First-principles data

compound	space group	case	theory	remark	result
amorphous 5:1:3 indium-gallium-zinc oxide	-	O atom (bonded to 4 Zn; 3.95 Å from the defect) at interstitial H (charge -1; as H on metal; nearest metals In at 1.8 Å, Zn at 1.9 Å, In at 2.7 Å, Zn at 2.8 Å and Zn at 3.6 Å)	HSE06 on r2SCAN geometries	such values missed their lab check; a learned potential made the glass; usually not the lowest form at this charge	¹⁷O quadrupole coupling constant (C_Q) 3.34 MHz
Cu (111), bare	-	reaction [C2F3O2]* + HfCp(NMe2)3 → NMe2* + [C2F3O2]Hf(C5H5)(NMe2)2* (HfCp(NMe2)3 = (cyclopentadienyl)tris(dimethylamido)hafnium) at a full inhibitor layer of CF3COOH (bound by CF3COOH → C2O2F3* + ½ H2; 6.1 per nm²), slab cell with a surface area of 1.48 nm²	r2SCAN+rVV10	not checked against measurements; a surface atom is drawn up, over an unknown barrier; an unconfirmed saddle; its electronic state is in doubt; the adsorbed precursor is ionized, so this holds only at about one per cell	surface reaction barrier starting from the adsorbed state 2.52 eV
isolated Al adatom on an unsupported GaS monolayer	-	-	hybrid DFT (HSE06)	not checked against measurements	E_f(q = 0), μ_Al = μ(fcc Al) 2.79 eV
HCl-treated amorphous HfO2 with 5.0 HCl/nm² adsorbed on a surface that started with 6.7 OH/nm²	-	removal of one surface atom as HfCl4(g), A = 1.20 nm² per surface cell	r2SCAN+rVV10	not checked against measurements; a rebuilt layer, which a real surface needn't reach; an upper bound; one patch of a glass that a learned potential made	energy cost of removal at the easiest site found, with any ligands abstracted from the surface 5.19 eV
unpassivated NiO(100) surface	-	etch step *Ni + *OH + HCl(g) → *Ni-Cl + H2O(g) (HCl turning OH into H2O; once the site has reacted with 1 HCl), A = 1.38 nm² per surface cell	transition-state theory on rev-vdW-DF2//r2SCAN+rVV10	not checked against measurements; a barrierless path may exist; no Hubbard U	base-10 logarithm of the forward rate per unoccupied site in s⁻¹, from the gas at 1 Torr, 25 °C 3.9; base-10 logarithm of the forward rate per unoccupied site in s⁻¹, from the gas at 1 Torr, 250 °C 3.4; base-10 logarithm of the forward rate per unoccupied site in s⁻¹, from the gas at 1 Torr, 600 °C 3.3; log10 of the unimolecular rate constant in s⁻¹ at 25 °C, adsorbed state to transition state 6.5; log10 of the unimolecular rate constant in s⁻¹ at 250 °C, adsorbed state to transition state 9.2; log10 of the unimolecular rate constant in s⁻¹ at 600 °C, adsorbed state to transition state 10.6
an interstitial O2 molecule in amorphous In-Ga-Zn oxide (In:Ga:Zn = 2:1:2)	-	at a site beside a void where it rests at charge 0 as a triplet O2 molecule, with O bonded to no metal, and O bonded to Zn at 2.44 Å, Fermi level at the conduction band minimum, against O2 gas	DD-PBE0	a learned potential made the glass; not checked against measurements, and a related check on crystals missed; without dispersion; one site in one model	defect formation energy E^f[X^q] for q = 0 1.09 eV
gas-phase reaction ZrCp(NH2)3 → ZrCp(NH2)2 + NH2	-	-	ωB97M-V//PBE0-D3(BJ)	not checked against measurements	BDE at 298 K 395.4 kJ mol⁻¹; ΔG_rxn at 298 K and 1 bar 344 kJ mol⁻¹; ΔG_rxn at 500 K and 1 bar 310 kJ mol⁻¹; ΔG_rxn at 700 K and 1 bar 278 kJ mol⁻¹
gas-phase reaction Pt(dmae)2 → Pt(dmae) + dmae	-	dmae: 2-dimethylaminoethoxo	PBE0-D3(BJ)	not checked against measurements	BDE at 298 K 490.5 kJ mol⁻¹; entropy of reaction at 298 K and 1 bar 255 J/(mol K)
H2O2 + Y(OH)2(OYF2(H2O))(H2O) = YF2(OOH)(H2O) + Y(OH)3(H2O) (aqueous, left to right)	-	undissociated solutes at 1 mol L⁻¹ in pure water, no explicit solvent molecules	ωB97M-V/C-PCM//B3LYP-D4	checked against only a few measurements	G(products) − G(reactants) at 25 °C 26.5 kJ mol⁻¹
diamond cubic Si	Fd-3m	interstitial Os, charge 0, spin 1, about Td symmetry, nucleus: Si with 4 Si at 2.36 Å, 6.08 Å from the atom with the most spin, mean of 24 alike	hybrid DFT (HSE06)	-	Voronoi spin population of the atom 0.004 electrons; integrated p spin density inside the atomic PAW sphere 0.001 electrons
MoOCl4(ads) on CH3-precovered Mo(110) with a CH3 areal density of 7.1 × 10^14 cm⁻²	-	lateral cell area: 1.12 nm²	r2SCAN+rVV10//rev-vdW-DF2	the same calculation in rev-vdW-DF2 missed its lab check on clean surfaces; the layer rearranges into a higher form than its reference, and a lower one may exist; an adsorbed state may be short-lived; it may split as it lands	ΔΔE_ads vs. clean surface (positive = weaker binding) 3.13 eV
cleavage of adsorbed cyclo[CH(SiI)CHCHCHCH] into adsorbed cyclopentadienyl and adsorbed SiI on the Si-terminated Mo3Si(110) surface	-	-	RPBE//rev-vdW-DF2	not checked against measurements	reaction energy with each species adsorbed separately -0.31 eV
CF4 on θ-TaN(0001), clean Ta-terminated slab	-	molecular adsorption, coverage 1.12 nm⁻²	r2SCAN+rVV10	the surface is metastable, as it has a lower form	slab deformation energy 0.00 eV; energy cost of distorting the adsorbate from its free geometry to its adsorbed geometry 0.00 eV; interaction energy between the distorted adsorbate and distorted surface -0.20 eV; E_ads,nl (nonlocal dispersion part of the adsorption energy) -0.16 eV; change in vibrational zero-point energy (ZPE) due to adsorption 0.01 eV; maximum harmonic frequency of the adsorbate 1244 cm⁻¹
gas-phase ligand-exchange reaction SiF4 + AlH3 → SiHF3 + AlH2F	-	-	CCSD(T)//ωB97X-D3(BJ)	not checked against measurements	enthalpic barrier at 298 K from infinitely separated reactants along the singlet reaction path -1.3 kJ mol⁻¹
reaction PO2I(g) + e⁻ → PO2⁻(g) + I(g)	-	-	CCSD(T)//ωB97X-D3(BJ)	not checked against measurements	thermochemical onset at 0 K -1.26 eV
InGaZnO4	P2/m	Ga on Zn's site next to N on O's site, Ga and Zn ordered in rows, charge +1, spin 1/2, on the O site with 2 Ga and 2 Zn at a mean 2.03 Å, about Cs symmetry, nucleus: Zn with 4 O at 1.93 to 2.02 Å, 2.55 Å from the atom with the most spin	hybrid DFT (HSE06)	-	quadrupole coupling constant of ⁶⁷Zn 8.50 MHz; EFG asymmetry parameter η 0.59; Voronoi spin population of the atom 0.014 electrons; l = 0 projected spin population in the atom's PAW sphere -0.004 electrons; integrated p spin density inside the atomic PAW sphere -0.003 electrons; d contribution to the site's PAW-sphere spin magnetisation 0.015 electrons
amorphous Al2O3 film surface with an areal OH density of 7.2/nm²	-	reaction [C4H4N]* + MoO2Cl2 → Cl* + [C4H4N]MoO2Cl at a full inhibitor layer of pyrrole (bound by pyrrole + OH* → C4H4N* + H2O; 2.7 per nm²), at a gas pressure of 10 Pa, in a 1.11 nm² simulation cell	transition-state theory on rev-vdW-DF2//r2SCAN+rVV10	not checked against measurements; one patch of a glass that a learned potential made; the slab has a lower form; with estimated vibrations	log10 of the rate constant from the adsorbed state in s⁻¹ at 400 °C 2.2
reaction cyclo[C(CHCH3)CHCHCHCH]* → cyclo[C(CH)CHCHCHCH]* + CH3* on δ-Ni2Si(100)	-	-	non-spin-polarized r2SCAN+rVV10//rev-vdW-DF2	the same calculation in rev-vdW-DF2 missed its lab check; these minima needn't be the lowest	forward activation energy from the local minimum immediately preceding the transition state 1.228 eV; reverse activation barrier from the local minimum immediately after the transition state 0.148 eV
amorphous Ga-Zn oxide (Ga:Zn = 1:1)	-	Ga atom (neighbours O at 1.84, 1.85, 1.89 and 1.89 Å; nearest metal Zn at 2.76 Å; 3.62 Å from the defect) at interstitial H (charge 0; as H on metal; nearest metals Zn at 1.8 Å, Zn at 1.9 Å, Zn at 3.0 Å, Ga at 3.2 Å and Zn at 3.3 Å)	HSE06 on r2SCAN geometries	a learned potential made the glass; the structure isn't a minimum in HSE06; this method's Ga and In couplings were 30 to 70% too small in two measured radicals; the isotropic part lacks core polarization; this form is never the stable one in HSE06	isotropic hyperfine parameter for ⁶⁹Ga -14.6 MHz; smallest-magnitude principal value of the ⁶⁹Ga hyperfine tensor -13.4 MHz; intermediate-magnitude ⁶⁹Ga A-tensor principal component -14.7 MHz; ⁶⁹Ga HFC tensor principal value of greatest magnitude -15.6 MHz
interstitial H in amorphous In-Ga-Zn-O with an In:Ga:Zn atomic ratio of 4:2:3	-	average over samples, Fermi energy at the conduction band bottom, with respect to ½H2	HISS	a learned potential made the glass; not checked against measurements	site-minimum formation energy, charge +1 -1.02 eV; formation energy at the most stable site in charge state -1 (hydride only at charge -1) 0.18 eV
substitutional N at the O site in a-InGaZnO with In:Ga:Zn = 1:3:2	-	O site with nearest neighbors before doping at 1.86, 1.87, 2.19 Å (Ga) and 2.30 Å (In), EC − EF = 0, energies referred to ½N2 and ½O2	HISS	a learned potential made the glass; not checked against measurements, and a related check on crystals missed; a single hole may be bound too weakly; one site in one model	defect formation energy E^f[X^q] for q = 0 5.08 eV
zinc-blende GaAs	F-43m	Br on the As site, +2 charge state, 1 × 10²⁰ defects per cm³, excluding phonon scattering by free carriers	HSE06 (partly with r2SCAN force constants) + T-matrix and Boltzmann transport	the same calculation in r2SCAN missed its lab check on dopants that give free carriers; the defect's scattering is probably a little low	average defect scattering rate of 0.5 THz phonons from the force-constant difference alone 0.055 ns⁻¹; average defect scattering rate of 1 THz phonons from the force-constant difference alone 1.1 ns⁻¹; average defect scattering rate of 1.5 THz phonons from the force-constant difference alone 9.7 ns⁻¹; average defect scattering rate of 2 THz phonons from the force-constant difference alone 44 ns⁻¹; average defect scattering rate of 3 THz phonons from the force-constant difference alone 64 ns⁻¹; average defect scattering rate of 4 THz phonons from the force-constant difference alone 97 ns⁻¹
wurtzite GaN	-	W interstitial defect, M_tot = 2 μ_B at q = +2, M_tot = 1 μ_B at q = +1, metastable state at q = +1	DFT (r2SCAN)	such energies were too low in their lab check	vertical optical transition energy for electron ionization at q = +1 0.65 eV; vertical PL energy, valence band hole captured by the defect at q = +1 1.72 eV
reaction Ru(CH2CHCH2)2(cod)* + O* → Ru(CH2CHCH2)(cod)* + CH2CHCH2O* on Ru(0001)	-	cod: 1,5-cyclooctadiene	harmonic transition-state theory on rev-vdW-DF2	this method missed its lab check on barriers; only an estimate, as no saddle converged	log10 of the site-normalized forward rate constant in s⁻¹ at unit coverages, 200 °C -1.9; log10 of the site-normalized forward rate constant in s⁻¹ at unit coverages, 300 °C 0.7; log10 of the site-normalized forward rate constant in s⁻¹ at unit coverages, 400 °C 2.5; log10 of the reverse rate constant in s⁻¹ at 300 °C, per site at unit coverages -13.1
isolated neutral Cs–W diatomic system	-	lowest-lying state found, central collision (b = 0), energy in the centre-of-mass frame	scalar-relativistic CCSD(T)	not checked against measurements; lacks spin-orbit coupling, which matters here	closest-approach distance at 1 eV 2.311 Å; closest-approach distance at 3 eV 2.127 Å; closest-approach distance at 10 eV 1.861 Å; closest-approach distance at 30 eV 1.592 Å; closest-approach distance at 100 eV 1.289 Å
gaseous Mo(NtBu)2(NMe2)	-	name: bis(tert-butylimido)(dimethylamido)molybdenum	binary-encounter-Bethe (BEB) theory on Hartree-Fock orbitals with an ωB97M-V threshold	not checked against measurements; Hartree-Fock's electronic state may differ from DFT's	electron collisional ionisation rate coefficient in a Maxwellian plasma with kT_e = 2 eV 1.1e-15 m³/s; electron collisional ionisation rate coefficient in a Maxwellian plasma with kT_e = 3 eV 7.3e-15 m³/s; electron collisional ionisation rate coefficient in a Maxwellian plasma with kT_e = 5 eV 4.6e-14 m³/s; electron collisional ionisation rate coefficient in a Maxwellian plasma with kT_e = 10 eV 2.4e-13 m³/s
AlH2(CO) + H⁺ + 2e⁻ channel in the electron ionization of gas-phase AlH3(CO)	-	-	r2SCAN-D4//ωB97X-D3(BJ)	not checked against measurements	thermochemical onset at 0 K 16.50 eV
gas-phase ligand exchange Rh(acac)(cod) + BH3 → RhH(cod) + BH2OC(CH3)(CHC(CH3)(O))	-	acac: acetylacetonate, cod: 1,5-cyclooctadiene	PBE0-D3(BJ)//ωB97X-D3(BJ)	not checked against measurements; a lower saddle may exist	singlet TS enthalpy at 298 K with respect to the isolated reactants (step 2 of 2) -16.1 kJ mol⁻¹
pristine (100) surface of TiN	-	tricarbonyl(cycloheptatriene)molybdenum adsorbed on a full inhibitor layer of butanethiol (bound by BuSH → C4H9S* + ½ H2; 5.6 per nm²), less one molecule per cell,, at a gas pressure of 10 Pa, in a 1.78 nm² simulation cell	transition-state theory on optB88-vdW//r2SCAN+rVV10	not checked against measurements; the reference layer relaxed to a lower form; with estimated vibrations	common logarithm of the fraction of sites occupied by the intact molecule at equilibrium at 250 °C, disregarding reactions -7.8
gaseous Si(OH)(OEt)2	-	name: diethoxo(hydroxo)silicon	binary-encounter-Bethe (BEB) theory on Hartree-Fock orbitals with an ωB97M-V threshold	not checked against measurements	peak electron-impact TICS 17.6 Å²; energy of the electron-impact ionisation cross-section maximum 83 eV
polar orthorhombic (Pca21) Hf0.5Zr0.5O2 with In on 12.5% of the cation sites and Nb on 12.5% of the cation sites	-	zero stress, single Hf12Zr12In4Nb4O64 SQS cell, homogeneous polarization switching with polar and spacer layers interchanged	r2SCAN+rVV10	this method missed its lab check; another path to the same state is lower; real films switch at far lower fields	forward-switching intrinsic Ec, from the steepest gradient of the energy–polarization path 10.6 MV/cm; intrinsic switching field from the maximum slope of the energy path, backward 11.2 MV/cm
gas-phase fragmentation [SiCl(OH)2]⁺ → [SiCl(OH)]⁺ + OH	-	-	ωB97M-V//ωB97X-D3(BJ)	not checked against measurements	ΔE of dissociation at 0 K 5.67 eV